{"compound": "hydroxylated m-HfO2(-111) surface with terminal OH, bridging OH and H2O coverages of 2.3, 2.3 and 2.3 nm⁻²", "system": "Cl atom (bonded to Si, and to Hf of the surface; accepting an H bond from O) of intact adsorbed SiMe3Cl, coverage 0.76 × 10¹⁴ cm⁻²", "method": "r2SCAN ΔSCF on r2SCAN+rVV10 geometries", "remark": "not checked against measurements", "ΔBE(Cl 2p3/2) relative to gas-phase (CH3)3SiCl (Cl bonded to Si) [eV]": -0.33, "initial-state part of the Cl 2p3/2 shift (relative to Cl bonded to Si in gaseous SiMe3Cl) [eV]": 0.98, "final-state (screening) part of the Cl 2p3/2 shift (relative to Cl bonded to Si in gaseous SiMe3Cl) [eV]": -1.31}